DFT results

α-Al2O3, complex formed by an interstitial H atom and substitutional N on the O site, charge -1, spin 1/2, about C1 symmetry, nucleus: Al with 6 O at 1.88 to 1.97 Å and 1 H at 1.93 Å, 1.93 Å from the atom with the most spin
functional: HSE06
remark: this charge is never the stable one; the isotropic part lacks core polarization
principal ²⁷Al hyperfine coupling of smallest magnitude: -19.5 MHz
intermediate-magnitude principal component of A(²⁷Al): -29.5 MHz
largest-magnitude principal component of A(²⁷Al): -29.5 MHz

wurtzite AlN (space group P63mc), interstitial N, charge -2, spin 1/2, about Cs symmetry, nucleus: Al with 4 N at 1.75 to 1.92 Å, 1.75 Å from the atom with the most spin
functional: HSE06
remark: this charge is never the stable one; the isotropic part lacks core polarization
principal ²⁷Al hyperfine coupling of smallest magnitude: -12.0 MHz
intermediate-magnitude principal component of A(²⁷Al): -19.4 MHz
largest-magnitude principal component of A(²⁷Al): -19.8 MHz

m-HfO2, substitutional Al on the Hf site, charge +1, spin 1, about C1 symmetry, nucleus: Al with 6 O at 1.84 to 2.10 Å, part of the defect, 2.1 Å from the atom with the most spin
functional: HSE06
remark: a lower, rearranged state exists; the isotropic part lacks core polarization
principal ²⁷Al hyperfine coupling of smallest magnitude: -6.91 MHz
intermediate-magnitude principal component of A(²⁷Al): -7.87 MHz
largest-magnitude principal component of A(²⁷Al): -8.43 MHz